Computed values

Q: What does r2SCAN meta-GGA give for orthorhombic Ti6W5Al [Immm]?
A: The volume per atom is 16.0 Å3/atom.

Q: What does optB86b-vdW+U give for SrMoPO2 [P4/mmm] (at 4 GPa)?
A: The mean density of states in a window of roughly ±0.2 eV centred on E_F is 0.308 states/eV per atom.

Q: What does HSE06 hybrid DFT give for cubic lanthanum indate?
A: The volumetric mass density is 7.111 g/cc, the avg. NN distance r_NN is 2.236 angstrom, the lattice parameter along the a axis is 4.130 angstrom and the ⟨d⟩ from the In site to its 6 NNs is 2.065 angstrom.

Q: What does HSE06+D3(BJ) give for monoclinic Bi4Sb2Se9 [Cm]?
A: The computed energy gap is 0.64 eV.